We ran PET-OMat-S+D3(BJ) (machine-learned potential) on SnSSe (space group P3m1) (P3m1 order with 40% unlike pairs) and found that its total energy minus that of the P3m1 configuration in which 20% of pairs are unlike is 1.718 meV/atom.
We ran revPBE on TaW2Mo2C5 (space group P3m1) (P3m1 order with 7% unlike pairs) (remark: doubtful: it includes the strain energy of another functional's geometry) and found that its total energy minus that of the P3m1 configuration in which 20% of pairs are unlike is -0.432 meV/atom.
We ran DFT-LDA on HfTa2NbN4 (space group P-6m2) (ordered P-6m2 structure with 40% unlike-atom pairs) (remark: doubtful: it includes the strain energy of another functional's geometry) and found that its total energy minus that of the P3m1 configuration in which 20% of pairs are unlike is -5.731 meV/atom.
When Mg2CdZnTe4 (space group P3m1) (ordered P3m1 structure with 30% unlike-atom pairs) is calculated with SevenNet-0 (machine-learned potential), the total energy minus that of the P3m1 configuration in which 20% of pairs are unlike is -0.151 meV/atom.
When Cd2HgZn3Te6 (space group P3m1) (ordered P3m1 structure with 10% unlike-atom pairs) is calculated with DFT (PBE) (remark: doubtful: it includes the strain energy of another functional's geometry), the total energy minus that of the P3m1 configuration in which 20% of pairs are unlike is -0.548 meV/atom.
We ran Stillinger-Weber (force field) on CdHgZn2Se4 (space group P3m1) (P3m1 order with 40% unlike pairs) and found that its total energy minus that of the P3m1 configuration in which 20% of pairs are unlike is -0.015 meV/atom.
We ran r2SCAN meta-GGA on Ge2SbInTe5 (space group P3m1) (ordered P3m1 structure with 30% unlike-atom pairs) (remark: doubtful: it includes the strain energy of another functional's geometry) and found that its total energy minus that of the P3m1 configuration in which 20% of pairs are unlike is 1.855 meV/atom.
We ran DFT (PBEsol) on Cd4HgS5 (space group P3m1) (ordered P3m1 structure with 10% unlike-atom pairs) and found that its total energy minus that of the P3m1 configuration in which 20% of pairs are unlike is -0.383 meV/atom.